gaseous TaF5(thf)⁺, doublet, in loosely held pieces, cation of: pentafluoro(tetrahydrofuran)tantalum
functional: ωB97X-D3(BJ)
shortest Ta-F distance: 1.838 Å
Ta-O distance: 4.363 Å

gaseous TaF5(C2H4)⁻, doublet, anion of: (ethylene)pentafluorotantalum
functional: ωB97X-D3(BJ)
shortest Ta-F distance (center to ligand): 1.921 Å
longest Ta-F distance (center to ligand): 1.958 Å
Ta-C distance (center to ligand): 2.396 Å
smallest C2H4-Ta-F angle: 83 degrees
largest C2H4-Ta-F angle: 180 degrees
smallest F-Ta-F angle: 83 degrees